Computed values

| compound | space group | system | functional | result |
|---|---|---|---|---|
| MgIrO₄ | P2₁/c, #14 | - | GGA-PBEsol | ΔHf -1.37 eV atom⁻¹ |
| CdGa2SnP4 | I-42m | - | HSE06+D3 | average volume per atom 22.0 Å³/atom |
| ZrTa₁₁Si₂₄ | C2, #5 | (010) surface plane | r2SCAN meta-GGA | surface energy per unit area 2.38 J m-2 |
| K₂Al₂Sb₂O₇ | P-3m1, #164 | - | r2SCAN meta-GGA | modulus of elasticity in shear 27 GPa; Young's modulus E 69 GPa |